Within r²SCAN+U+rVV10, the (010) surface of Na3Mn(CO3)(PO4) in P21/m is found to have a surface energy of 0.58 J m-2.
Within r2SCAN meta-GGA, Mn5Ga2Al(114) in I4/mmm, #139 is found to have a WF of 4.52 eV.